Calculated properties

With PBE, we obtain for a sheet of MoW2Se3Te3 (remark: doubtful) an electron affinity χ of 4.07 eV.